Relaxed structures from a DFT study of Si on C's site at the Si core of the basal 90° Shockley partial in SiC (P63mc)

They can include metastable forms and reference structures, such as a clean host or a free molecule. Learned potentials proposed many of the starting structures, and made any amorphous part.

The defect in the dipole's cell (C447Si449), relaxed in r2SCAN:
896
Lattice="19.5527 -20.1928 -1.5565 17.7566 20.1928 1.5522 0 0 12.3107" pbc="T T T"
Si 8.973 -2.387 -0.185
C 8.888 -5.505 -0.063
C 17.586 -17.963 -0.011
Si 19.376 -17.341 -0.007
C 19.458 -15.449 -0.009
Si 15.945 -14.79 -0.009
Si 21.246 -14.825 -0.011
C 15.973 -12.901 -0.01
C 21.284 -12.923 -0.013
Si 14.207 -12.272 -0.011
Si 19.513 -12.289 -0.011
Si 24.853 -12.316 -0.02
C 14.204 -10.4 -0.012
C 19.519 -10.397 -0.012
C 24.862 -10.407 -0.015
Si 12.428 -9.789 -0.013
Si 17.74 -9.765 -0.011
Si 23.074 -9.771 -0.013
Si 28.436 -9.775 -0.017
C 12.409 -7.916 -0.019
C 17.715 -7.873 -0.011
C 23.056 -7.871 -0.011
C 28.447 -7.85 -0.01
Si 8.882 -7.353 -0.035
Si 14.167 -7.282 -0.012
Si 19.483 -7.243 -0.01
Si 24.833 -7.241 -0.011
Si 30.236 -7.211 -0.016
C 14.124 -5.405 -0.01
C 19.424 -5.353 -0.01
C 24.787 -5.353 -0.009
C 30.266 -5.286 -0.019
Si 10.642 -4.887 -0.02
Si 5.41 -4.813 -0.021
Si 26.619 -4.839 0.035
Si 15.867 -4.748 -0.008
Si 21.187 -4.709 -0.011
Si 32.089 -4.688 -0.011
C 10.65 -3.057 -0.01
C 5.493 -2.927 -0.019
C 15.764 -2.857 -0.001
C 21.059 -2.81 -0.016
C 32.181 -2.78 -0.017
Si 13.981 -2.254 0.002
Si 3.794 -2.239 0.011
Si 19.243 -2.196 -0.009
Si 30.399 -2.099 -0.027
Si 24.38 -2.024 -0.005
C 13.778 -0.366 0.026
C 19.039 -0.309 -0.006
C 36.019 -0.303 -0.004
Si 26.529 -2.621 0.139
C 4.059 -0.346 0.072
Si 5.934 0.242 0.123
Si 11.986 0.228 0.07
Si 27.182 0.515 0.381
Si 9.403 0.203 1.201
C 8.072 -3.029 1.362
Si 25.07 0.527 1.393
C 8.967 2.094 1.413
C 20.237 -17.98 1.535
C 22.122 -15.467 1.53
C 16.812 -15.429 1.529
Si 23.921 -14.854 1.522
Si 18.589 -14.807 1.529
C 13.328 -12.877 1.53
C 18.625 -12.911 1.528
C 23.954 -12.943 1.522
Si 16.858 -12.279 1.528
Si 22.178 -12.3 1.527
C 11.548 -10.408 1.527
C 16.859 -10.397 1.527
C 22.187 -10.401 1.529
C 27.541 -10.418 1.524
Si 9.772 -9.806 1.524
Si 15.083 -9.775 1.527
Si 20.405 -9.765 1.528
Si 25.759 -9.767 1.526
C 9.763 -7.942 1.511
C 15.059 -7.893 1.525
C 20.383 -7.866 1.529
C 25.761 -7.848 1.529
Si 11.527 -7.325 1.526
Si 16.819 -7.256 1.528
Si 22.158 -7.233 1.528
C 6.257 -5.457 1.516
C 11.506 -5.464 1.529
C 16.764 -5.371 1.531
C 22.103 -5.337 1.529
Si 8.029 -4.877 1.457
Si 13.237 -4.787 1.528
Si 18.517 -4.726 1.53
Si 23.874 -4.681 1.525
Si 29.396 -4.663 1.542
C 2.894 -2.871 1.542
C 13.162 -2.896 1.54
C 18.397 -2.832 1.533
Si 6.374 -2.359 1.526
Si 11.392 -2.311 1.525
Si 16.597 -2.216 1.54
Si 21.88 -2.174 1.548
Si 33.136 -2.171 1.53
C 21.666 -0.285 1.528
C 33.371 -0.277 1.505
Si 19.873 0.333 1.541
Si 35.171 0.338 1.527
Si 29.962 0.428 1.546
C 14.377 2.178 1.549
C 19.714 2.226 1.541
C 24.914 2.383 1.55
Si 5.184 2.795 1.544
Si 10.751 2.756 1.514
Si 16.148 2.823 1.544
Si 21.456 2.877 1.541
Si 31.872 2.906 1.548
C 5.25 4.695 1.535
C 10.687 4.657 1.53
C 16.065 4.713 1.541
C 21.39 4.758 1.546
C 31.928 4.789 1.546
Si 7.057 5.304 1.508
Si 12.469 5.314 1.538
Si 17.835 5.357 1.542
C 7.078 7.225 1.526
C 12.445 7.224 1.54
C 17.797 7.252 1.543
C 23.117 7.285 1.547
C 28.426 7.325 1.544
Si 10.656 7.849 1.537
Si 16.012 7.87 1.542
Si 21.34 7.889 1.544
Si 26.65 7.917 1.549
C 10.661 9.765 1.541
C 16.008 9.765 1.544
C 21.329 9.766 1.543
C 26.643 9.778 1.539
Si 14.231 10.401 1.544
Si 19.558 10.397 1.543
Si 24.867 10.384 1.54
C 14.254 12.308 1.547
C 19.573 12.287 1.545
C 24.865 12.251 1.535
Si 16.043 12.929 1.547
Si 21.348 12.899 1.542
C 16.102 14.824 1.55
C 21.392 14.78 1.543
Si 17.897 15.45 1.55
Si 27.564 -7.233 1.552
C 27.584 -5.34 1.577
C 23.69 -2.78 1.557
C 29.537 -2.756 1.571
C 11.152 -0.422 1.591
C 1.351 -0.317 1.552
C 16.381 -0.33 1.557
Si 3.157 0.302 1.568
Si 14.562 0.285 1.582
C 3.357 2.193 1.552
C 30.101 2.31 1.566
Si 26.667 2.992 1.606
C 26.665 4.848 1.575
Si 23.144 5.407 1.551
Si 28.427 5.461 1.55
C 18.014 17.346 1.556
Si 16.267 17.995 1.553
Si 27.831 -1.988 1.804
C 6.746 -0.524 1.758
C 28.208 -0.157 1.796
C 8.277 -0.528 2.471
Si 8.807 -2.358 2.905
Si 8.881 -7.34 3.045
C 8.877 -5.48 3.02
Si 10.615 -4.832 3.049
Si 24.672 -2.117 3.037
C 24.402 -0.236 2.993
C 30.844 -0.239 3.032
Si 22.542 0.363 3.043
Si 7.942 2.717 2.971
C 7.955 4.639 3.026
C 17.584 -17.962 3.069
Si 19.373 -17.34 3.071
C 19.456 -15.447 3.069
Si 15.955 -14.778 3.069
Si 21.244 -14.823 3.067
C 15.979 -12.894 3.068
C 21.282 -12.922 3.066
Si 14.21 -12.274 3.07
Si 19.512 -12.288 3.067
Si 24.855 -12.316 3.059
C 14.206 -10.402 3.067
C 19.518 -10.396 3.068
C 24.866 -10.405 3.065
Si 12.431 -9.793 3.065
Si 17.739 -9.766 3.067
Si 23.084 -9.759 3.065
Si 28.438 -9.777 3.07
C 12.415 -7.926 3.059
C 17.714 -7.874 3.068
C 28.454 -7.86 3.087
C 23.075 -7.846 3.066
Si 14.17 -7.283 3.063
Si 19.482 -7.243 3.068
Si 24.86 -7.2 3.063
Si 30.241 -7.215 3.08
C 14.127 -5.406 3.064
C 19.424 -5.354 3.07
C 24.833 -5.281 3.061
C 30.275 -5.296 3.09
Si 5.411 -4.818 3.065
Si 15.867 -4.746 3.07
Si 21.186 -4.709 3.069
Si 32.102 -4.7 3.079
Si 26.637 -4.628 3.076
C 5.499 -2.941 3.073
C 10.572 -2.937 3.055
C 15.76 -2.853 3.076
C 21.042 -2.816 3.082
C 32.224 -2.804 3.092
C 26.59 -2.692 3.127
Si 3.789 -2.248 3.081
Si 13.972 -2.247 3.084
Si 19.238 -2.198 3.079
Si 30.474 -2.109 3.094
C 3.976 -0.35 3.111
C 13.692 -0.366 3.139
C 19.03 -0.313 3.073
C 36.011 -0.301 3.077
Si 5.768 0.24 3.146
Si 0.512 0.322 3.095
Si 17.235 0.313 3.086
Si 32.584 0.368 3.062
C 6.07 2.13 3.067
C 11.659 2.119 3.085
C 17.063 2.206 3.081
C 22.35 2.251 3.077
C 32.722 2.262 3.081
Si 2.492 2.83 3.094
Si 13.449 2.782 3.089
Si 18.817 2.846 3.078
Si 24.07 2.93 3.098
Si 34.495 2.875 3.08
Si 29.287 3.014 3.101
C 13.376 4.68 3.08
C 18.737 4.733 3.08
C 24.029 4.802 3.099
C 29.304 4.862 3.087
Si 9.759 5.276 3.064
Si 15.155 5.335 3.081
Si 20.496 5.378 3.083
Si 25.781 5.448 3.108
Si 31.075 5.443 3.084
C 9.759 7.203 3.075
C 15.122 7.238 3.081
C 20.461 7.266 3.083
C 25.769 7.314 3.091
Si 7.979 7.856 3.069
Si 13.334 7.859 3.081
Si 18.682 7.88 3.082
Si 23.993 7.905 3.086
Si 29.311 7.921 3.083
C 13.334 9.765 3.083
C 18.672 9.766 3.082
C 23.983 9.771 3.08
Si 11.555 10.414 3.081
Si 16.899 10.399 3.082
Si 22.211 10.391 3.081
C 11.572 12.34 3.085
C 16.921 12.297 3.085
C 22.217 12.271 3.08
Si 13.37 12.95 3.085
Si 18.702 12.918 3.084
Si 23.99 12.868 3.074
C 18.758 14.808 3.087
C 13.419 14.851 3.086
Si 20.543 15.427 3.085
Si 15.23 15.467 3.088
C 15.343 17.366 3.09
Si 18.919 17.979 3.095
Si 11.816 0.219 3.186
C 27.534 2.402 3.163
Si 27.897 0.606 3.486
Si 8.339 0.213 4.293
C 8.057 -3.008 4.496
Si 29.992 0.55 4.492
C 8.796 2.08 4.502
C 20.237 -17.978 4.609
C 22.122 -15.465 4.604
C 16.809 -15.432 4.608
Si 23.921 -14.851 4.597
Si 18.587 -14.808 4.608
C 13.323 -12.886 4.608
C 18.624 -12.912 4.607
C 23.953 -12.941 4.597
Si 16.858 -12.279 4.608
Si 22.179 -12.296 4.603
C 11.549 -10.408 4.604
C 16.858 -10.396 4.607
C 22.19 -10.394 4.604
C 27.538 -10.419 4.602
Si 9.772 -9.807 4.599
Si 15.083 -9.773 4.606
Si 20.408 -9.76 4.605
Si 25.761 -9.757 4.602
C 9.764 -7.944 4.584
C 15.058 -7.89 4.604
C 20.39 -7.859 4.606
C 25.762 -7.831 4.605
Si 11.526 -7.322 4.589
Si 16.819 -7.256 4.606
Si 22.168 -7.222 4.605
Si 27.551 -7.188 4.614
C 6.258 -5.463 4.597
C 11.504 -5.458 4.582
C 16.764 -5.371 4.608
C 22.122 -5.323 4.605
C 27.544 -5.253 4.627
Si 8.02 -4.869 4.556
Si 13.243 -4.798 4.603
Si 18.516 -4.726 4.609
Si 23.902 -4.666 4.602
Si 29.349 -4.608 4.611
C 2.898 -2.866 4.621
C 13.175 -2.918 4.611
C 18.392 -2.834 4.615
C 23.802 -2.764 4.594
C 29.357 -2.629 4.609
Si 11.41 -2.365 4.625
Si 6.378 -2.3 4.609
Si 16.597 -2.216 4.617
Si 21.936 -2.171 4.599
Si 33.156 -2.173 4.617
C 1.367 -0.317 4.643
C 16.395 -0.33 4.623
C 21.685 -0.29 4.576
C 33.38 -0.28 4.614
Si 14.587 0.287 4.64
Si 19.882 0.33 4.599
Si 35.174 0.339 4.622
Si 25.117 0.391 4.593
C 3.371 2.188 4.635
C 14.393 2.18 4.622
C 19.715 2.222 4.614
C 24.958 2.29 4.631
C 30.153 2.402 4.629
Si 10.681 2.683 4.598
Si 5.204 2.78 4.628
Si 16.156 2.826 4.62
Si 21.458 2.867 4.615
Si 31.903 2.944 4.623
C 10.654 4.617 4.61
C 5.257 4.685 4.616
C 16.069 4.715 4.619
C 21.39 4.753 4.62
C 31.946 4.815 4.622
Si 7.064 5.291 4.588
Si 12.452 5.294 4.615
Si 17.837 5.358 4.619
Si 23.138 5.418 4.626
Si 28.426 5.454 4.634
C 7.08 7.217 4.604
C 12.437 7.212 4.617
C 17.798 7.253 4.62
C 23.113 7.292 4.624
C 28.426 7.321 4.625
Si 10.655 7.848 4.614
Si 16.014 7.87 4.62
Si 21.338 7.892 4.622
Si 26.65 7.917 4.627
C 10.663 9.763 4.619
C 16.008 9.765 4.621
C 21.327 9.768 4.62
C 26.643 9.777 4.616
Si 14.232 10.403 4.621
Si 19.557 10.397 4.621
Si 24.868 10.386 4.617
C 14.255 12.31 4.623
C 19.573 12.287 4.622
C 24.866 12.255 4.612
Si 16.044 12.93 4.624
Si 21.348 12.898 4.62
C 16.102 14.825 4.626
C 21.391 14.779 4.622
Si 17.898 15.451 4.627
C 18.014 17.349 4.633
Si 16.266 17.995 4.632
Si 27.38 -2.059 4.697
C 6.594 -0.404 4.688
Si 3.185 0.297 4.668
Si 26.666 2.988 4.682
C 26.66 4.845 4.653
C 11.02 -0.535 4.835
C 26.895 -0.222 4.803
C 9.479 -0.556 5.513
Si 8.972 -2.387 5.97
C 17.587 -17.963 6.144
Si 19.377 -17.341 6.148
C 19.458 -15.448 6.146
Si 15.942 -14.793 6.146
Si 21.246 -14.824 6.145
C 15.971 -12.903 6.145
C 21.284 -12.921 6.142
Si 14.207 -12.272 6.145
Si 19.513 -12.287 6.144
Si 24.853 -12.312 6.135
C 14.204 -10.4 6.143
C 19.52 -10.395 6.144
C 24.865 -10.4 6.14
Si 12.428 -9.789 6.142
Si 17.741 -9.764 6.144
Si 23.083 -9.755 6.142
Si 28.435 -9.768 6.139
C 12.409 -7.916 6.137
C 17.717 -7.872 6.144
C 23.075 -7.843 6.144
C 28.447 -7.839 6.147
Si 8.882 -7.353 6.121
Si 14.167 -7.282 6.143
Si 19.486 -7.24 6.145
Si 24.858 -7.198 6.145
Si 30.24 -7.211 6.139
C 8.888 -5.504 6.092
C 14.124 -5.406 6.146
C 19.43 -5.35 6.145
C 24.829 -5.284 6.149
C 30.271 -5.293 6.135
Si 10.641 -4.887 6.136
Si 5.41 -4.813 6.134
Si 15.866 -4.748 6.147
Si 21.196 -4.705 6.143
Si 32.092 -4.691 6.145
C 10.65 -3.057 6.146
C 5.493 -2.927 6.137
C 21.075 -2.809 6.14
C 32.182 -2.784 6.14
Si 19.253 -2.197 6.147
Si 30.394 -2.107 6.127
C 19.046 -0.311 6.149
C 24.231 -0.257 6.098
C 30.664 -0.214 6.088
Si 22.484 0.353 6.125
Si 32.514 0.374 6.13
C 11.686 2.12 6.141
C 22.343 2.248 6.15
Si 7.953 2.721 6.09
C 7.958 4.642 6.125
Si 9.759 5.28 6.144
Si 7.977 7.856 6.147
Si 26.624 -4.621 6.182
C 15.76 -2.857 6.154
C 26.564 -2.685 6.24
Si 13.979 -2.254 6.157
Si 3.795 -2.239 6.167
Si 24.636 -2.113 6.162
C 13.777 -0.366 6.181
C 4.059 -0.346 6.227
C 36.024 -0.303 6.153
Si 11.985 0.228 6.225
Si 0.509 0.323 6.17
Si 17.232 0.312 6.164
C 6.101 2.139 6.184
C 17.063 2.205 6.161
C 32.708 2.26 6.159
C 27.515 2.364 6.229
Si 2.489 2.833 6.168
Si 13.461 2.794 6.152
Si 18.82 2.842 6.157
Si 24.063 2.937 6.153
Si 34.49 2.87 6.161
Si 29.272 2.954 6.18
C 13.38 4.687 6.155
C 18.738 4.73 6.158
C 24.026 4.806 6.159
C 29.295 4.826 6.171
Si 15.158 5.338 6.156
Si 20.498 5.374 6.159
Si 31.066 5.429 6.162
Si 25.779 5.452 6.183
C 9.759 7.207 6.152
C 15.124 7.24 6.158
C 20.462 7.263 6.16
C 25.767 7.316 6.168
Si 13.335 7.857 6.155
Si 18.682 7.879 6.16
Si 23.992 7.906 6.163
Si 29.311 7.923 6.161
C 13.337 9.762 6.158
C 18.673 9.765 6.16
C 23.982 9.772 6.157
Si 11.559 10.409 6.159
Si 16.9 10.399 6.16
Si 22.211 10.392 6.159
C 11.582 12.326 6.165
C 16.922 12.297 6.162
C 22.217 12.27 6.158
Si 13.376 12.945 6.166
Si 18.702 12.918 6.162
Si 23.991 12.866 6.153
C 13.429 14.844 6.17
C 18.758 14.809 6.164
Si 20.543 15.43 6.163
Si 15.236 15.465 6.168
C 15.356 17.363 6.175
Si 18.922 17.98 6.176
Si 5.934 0.242 6.278
Si 27.168 0.548 6.528
Si 9.403 0.203 7.356
C 8.072 -3.029 7.518
Si 8.029 -4.878 7.612
Si 25.074 0.539 7.558
C 8.966 2.094 7.568
C 20.237 -17.98 7.69
C 22.122 -15.467 7.685
C 16.81 -15.43 7.684
Si 23.921 -14.853 7.677
Si 18.587 -14.807 7.683
C 13.327 -12.879 7.685
C 18.624 -12.912 7.682
C 23.953 -12.941 7.676
Si 16.857 -12.28 7.682
Si 22.179 -12.296 7.68
C 11.548 -10.409 7.683
C 16.858 -10.397 7.682
C 22.19 -10.395 7.681
C 27.539 -10.417 7.676
Si 9.772 -9.806 7.68
Si 15.083 -9.775 7.682
Si 20.407 -9.762 7.683
Si 25.76 -9.757 7.68
C 9.763 -7.942 7.667
C 15.059 -7.893 7.68
C 20.388 -7.861 7.684
C 25.763 -7.833 7.684
Si 11.527 -7.325 7.681
Si 16.819 -7.256 7.683
Si 22.165 -7.225 7.684
Si 27.554 -7.195 7.687
C 6.257 -5.457 7.671
C 11.505 -5.464 7.684
C 16.764 -5.371 7.685
C 22.114 -5.329 7.684
C 27.563 -5.274 7.698
Si 13.237 -4.787 7.684
Si 18.517 -4.726 7.683
Si 23.889 -4.673 7.686
Si 29.393 -4.658 7.685
C 2.896 -2.872 7.698
C 13.161 -2.896 7.696
C 18.394 -2.833 7.682
C 23.767 -2.778 7.684
C 29.469 -2.758 7.68
Si 6.374 -2.359 7.682
Si 11.391 -2.311 7.681
Si 16.596 -2.216 7.692
Si 21.925 -2.173 7.682
Si 33.141 -2.174 7.679
Si 27.667 -2.091 7.722
C 11.151 -0.422 7.746
C 1.352 -0.317 7.708
C 16.38 -0.33 7.71
C 21.684 -0.29 7.681
C 33.376 -0.279 7.66
Si 3.157 0.302 7.724
Si 14.562 0.285 7.736
Si 19.883 0.33 7.691
Si 35.174 0.338 7.682
Si 29.937 0.399 7.681
C 3.357 2.193 7.707
C 14.377 2.178 7.704
C 19.72 2.223 7.695
C 30.089 2.293 7.716
C 24.91 2.392 7.706
Si 5.184 2.795 7.7
Si 10.751 2.756 7.67
Si 16.148 2.823 7.698
Si 21.465 2.868 7.693
Si 31.864 2.898 7.701
C 5.25 4.695 7.691
C 10.687 4.658 7.685
C 16.065 4.713 7.696
C 21.393 4.752 7.699
C 31.924 4.783 7.7
C 26.663 4.857 7.729
Si 7.057 5.304 7.664
Si 12.468 5.314 7.694
Si 17.835 5.357 7.696
Si 23.144 5.407 7.706
Si 28.426 5.464 7.705
C 7.077 7.224 7.682
C 12.444 7.225 7.695
C 17.797 7.251 7.697
C 23.117 7.285 7.702
C 28.426 7.327 7.699
Si 10.655 7.85 7.692
Si 16.013 7.87 7.697
Si 21.34 7.889 7.699
Si 26.65 7.919 7.705
C 10.66 9.767 7.697
C 16.009 9.764 7.699
C 21.329 9.767 7.697
C 26.643 9.779 7.695
Si 14.232 10.4 7.699
Si 19.558 10.397 7.699
Si 24.867 10.384 7.696
C 14.258 12.306 7.702
C 19.573 12.287 7.7
C 24.865 12.251 7.69
Si 16.045 12.928 7.702
Si 21.348 12.899 7.697
C 16.105 14.822 7.706
C 21.392 14.78 7.699
Si 17.9 15.449 7.706
C 18.019 17.345 7.712
Si 16.274 17.995 7.71
Si 26.662 3.004 7.756
C 6.746 -0.524 7.914
C 28.164 -0.232 7.884
C 8.277 -0.528 8.627
Si 8.807 -2.358 9.061
Si 7.942 2.717 9.127
C 17.581 -17.963 9.223
Si 19.372 -17.341 9.226
C 19.455 -15.448 9.223
Si 15.953 -14.78 9.224
Si 21.243 -14.824 9.221
C 15.978 -12.895 9.223
C 21.282 -12.923 9.218
Si 14.209 -12.275 9.225
Si 19.511 -12.288 9.221
Si 24.855 -12.316 9.212
C 14.206 -10.403 9.223
C 19.518 -10.397 9.221
C 24.865 -10.405 9.216
Si 12.431 -9.794 9.22
Si 17.739 -9.767 9.221
Si 23.083 -9.759 9.22
Si 28.437 -9.774 9.214
C 12.415 -7.926 9.215
C 17.714 -7.875 9.222
C 28.451 -7.854 9.218
C 23.074 -7.846 9.223
Si 8.881 -7.34 9.201
Si 14.17 -7.283 9.218
Si 19.482 -7.243 9.222
Si 24.858 -7.201 9.224
Si 30.24 -7.214 9.227
C 8.877 -5.48 9.175
C 14.127 -5.406 9.218
C 19.423 -5.354 9.223
C 24.829 -5.284 9.225
C 30.272 -5.296 9.234
Si 5.411 -4.819 9.22
Si 10.615 -4.832 9.204
Si 15.867 -4.746 9.224
Si 21.186 -4.71 9.22
Si 32.1 -4.7 9.227
Si 26.628 -4.626 9.224
C 5.499 -2.941 9.229
C 10.572 -2.937 9.211
C 15.76 -2.853 9.23
C 21.043 -2.817 9.207
C 32.216 -2.805 9.223
C 26.58 -2.687 9.16
Si 3.79 -2.248 9.237
Si 13.972 -2.247 9.239
Si 19.238 -2.198 9.219
Si 24.671 -2.114 9.193
Si 30.459 -2.113 9.204
C 19.028 -0.313 9.22
C 36.01 -0.301 9.234
C 24.399 -0.232 9.153
C 30.833 -0.246 9.17
Si 17.234 0.313 9.236
Si 22.54 0.364 9.202
Si 32.575 0.364 9.209
C 6.07 2.13 9.223
C 11.659 2.119 9.24
C 17.063 2.206 9.234
C 22.349 2.252 9.236
C 32.717 2.258 9.234
Si 2.492 2.83 9.249
Si 13.449 2.782 9.243
Si 18.817 2.847 9.23
Si 34.491 2.873 9.234
Si 29.284 3.011 9.249
C 7.955 4.639 9.181
C 13.376 4.68 9.235
C 18.737 4.733 9.234
C 29.304 4.86 9.24
Si 9.758 5.277 9.22
Si 15.155 5.335 9.236
Si 20.496 5.379 9.235
Si 31.074 5.441 9.239
C 9.758 7.205 9.23
C 15.122 7.238 9.236
C 20.461 7.266 9.236
C 25.769 7.314 9.248
Si 7.977 7.857 9.223
Si 13.334 7.858 9.236
Si 18.682 7.88 9.236
Si 23.993 7.905 9.242
Si 29.311 7.921 9.239
C 13.335 9.765 9.238
C 18.673 9.766 9.237
C 23.983 9.771 9.235
Si 11.556 10.414 9.236
Si 16.9 10.399 9.238
Si 22.211 10.391 9.236
C 11.575 12.338 9.239
C 16.922 12.297 9.241
C 22.217 12.271 9.236
Si 13.373 12.948 9.239
Si 18.703 12.918 9.24
Si 23.99 12.868 9.229
C 13.422 14.848 9.24
C 18.759 14.807 9.243
Si 20.543 15.427 9.241
Si 15.232 15.466 9.243
C 15.347 17.365 9.242
C 3.976 -0.351 9.266
C 13.692 -0.366 9.293
Si 5.768 0.239 9.302
Si 11.816 0.219 9.341
Si 0.511 0.321 9.251
C 27.533 2.403 9.296
Si 24.068 2.935 9.255
C 24.028 4.806 9.256
Si 25.782 5.448 9.265
Si 18.92 17.979 9.252
Si 27.882 0.599 9.583
Si 8.339 0.212 10.448
Si 27.521 -2.005 10.631
Si 29.978 0.546 10.626
C 9.764 -7.945 10.739
Si 11.526 -7.322 10.745
C 11.504 -5.458 10.737
Si 8.02 -4.869 10.711
C 8.058 -3.008 10.651
C 23.727 -2.766 10.717
C 29.41 -2.632 10.718
Si 21.892 -2.171 10.733
C 21.661 -0.286 10.726
Si 19.868 0.332 10.749
Si 25.111 0.4 10.747
C 8.796 2.08 10.658
Si 7.064 5.291 10.743
C 20.235 -17.978 10.764
C 22.121 -15.465 10.759
C 16.808 -15.432 10.763
Si 23.921 -14.852 10.752
Si 18.587 -14.809 10.763
C 13.323 -12.887 10.763
C 18.624 -12.913 10.761
C 23.953 -12.942 10.751
Si 16.858 -12.279 10.762
Si 22.177 -12.3 10.756
C 11.549 -10.409 10.759
C 16.859 -10.396 10.762
C 22.187 -10.402 10.756
C 27.54 -10.419 10.753
Si 9.772 -9.807 10.754
Si 15.083 -9.773 10.76
Si 20.405 -9.764 10.76
Si 25.759 -9.766 10.755
C 15.058 -7.89 10.759
C 20.384 -7.864 10.76
C 25.759 -7.846 10.76
Si 16.819 -7.256 10.761
Si 22.16 -7.23 10.761
Si 27.555 -7.217 10.752
C 6.258 -5.463 10.753
C 16.763 -5.371 10.763
C 22.109 -5.332 10.761
C 27.552 -5.302 10.754
Si 13.243 -4.798 10.758
Si 18.516 -4.726 10.762
Si 23.885 -4.676 10.762
Si 29.349 -4.618 10.757
C 2.897 -2.866 10.777
C 13.176 -2.918 10.767
C 18.395 -2.833 10.763
Si 11.411 -2.364 10.781
Si 6.378 -2.3 10.764
Si 16.598 -2.216 10.769
Si 33.144 -2.173 10.763
C 6.595 -0.404 10.843
C 1.366 -0.317 10.798
C 16.395 -0.33 10.776
C 33.37 -0.28 10.765
Si 3.184 0.297 10.823
Si 14.587 0.287 10.794
Si 35.168 0.339 10.775
C 3.371 2.188 10.791
C 14.393 2.18 10.777
C 19.709 2.225 10.768
C 24.957 2.295 10.785
C 30.146 2.396 10.779
Si 10.681 2.683 10.753
Si 5.204 2.78 10.783
Si 16.155 2.826 10.774
Si 21.449 2.878 10.767
Si 31.897 2.94 10.776
Si 26.672 2.974 10.835
C 10.654 4.617 10.765
C 5.257 4.685 10.77
C 16.069 4.715 10.774
C 21.387 4.76 10.773
C 26.664 4.836 10.808
C 31.944 4.812 10.776
Si 12.452 5.294 10.771
Si 17.837 5.358 10.774
Si 23.138 5.419 10.782
Si 28.427 5.451 10.789
C 7.08 7.217 10.759
C 12.437 7.213 10.773
C 17.798 7.253 10.775
C 23.113 7.293 10.78
C 28.426 7.319 10.78
Si 10.654 7.849 10.769
Si 16.014 7.87 10.775
Si 21.338 7.892 10.777
Si 26.651 7.916 10.783
C 10.662 9.765 10.773
C 16.008 9.765 10.776
C 21.327 9.768 10.775
C 26.643 9.776 10.772
Si 14.232 10.403 10.776
Si 19.557 10.397 10.776
Si 24.868 10.385 10.773
C 14.255 12.31 10.779
C 19.573 12.287 10.778
C 24.866 12.255 10.767
Si 16.044 12.93 10.779
Si 21.348 12.898 10.776
C 16.102 14.824 10.782
C 21.391 14.778 10.777
Si 17.898 15.451 10.783
C 18.013 17.349 10.789
Si 16.265 17.995 10.786
C 26.904 -0.193 10.926
C 11.021 -0.535 10.991
C 9.48 -0.556 11.668
C 24.16 -0.186 12.242
C 30.647 -0.205 12.244
Si 7.953 2.721 12.245
Si 0.506 0.323 12.324
Si 17.228 0.313 12.319
Si 22.433 0.393 12.276
Si 32.506 0.376 12.283
C 6.101 2.139 12.339
C 11.686 2.12 12.296
C 17.06 2.206 12.316
C 22.323 2.274 12.305
C 32.706 2.261 12.314
Si 2.488 2.833 12.323
Si 13.462 2.794 12.307
Si 18.816 2.844 12.312
Si 24.06 2.936 12.31
Si 29.271 2.948 12.336
Si 34.488 2.87 12.315
C 7.958 4.642 12.28
C 13.38 4.687 12.31
C 18.737 4.732 12.313
C 24.025 4.805 12.315
C 29.295 4.822 12.326
Si 9.759 5.279 12.299
Si 15.158 5.339 12.311
Si 20.496 5.377 12.315
Si 25.781 5.444 12.338
Si 31.066 5.428 12.317
C 9.76 7.206 12.307
C 15.124 7.24 12.313
C 20.461 7.265 12.316
C 25.768 7.311 12.324
Si 7.978 7.856 12.301
Si 13.335 7.858 12.311
Si 18.682 7.88 12.315
Si 23.993 7.904 12.319
Si 29.311 7.922 12.316
C 13.335 9.763 12.313
C 18.672 9.766 12.315
C 23.983 9.771 12.313
Si 11.557 10.41 12.314
Si 16.899 10.399 12.316
Si 22.211 10.391 12.314
C 11.578 12.329 12.318
C 16.921 12.298 12.318
C 22.218 12.27 12.313
Si 13.373 12.947 12.32
Si 18.702 12.919 12.317
Si 23.991 12.865 12.308
C 13.424 14.847 12.323
C 18.758 14.809 12.32
Si 20.543 15.43 12.319
Si 15.232 15.466 12.322
C 15.348 17.364 12.325
Si 18.92 17.98 12.331
C 27.518 2.346 12.389
